DFT results

Task: estimate the r2SCAN+rVV10 result for Mo2Se3Te [P-3m1] (remark: doubtful: it includes the strain energy of another functional's geometry).
Answer: E_rel (reference: P3m1 ordering, 6% unlike pairs) 1.136 meV/atom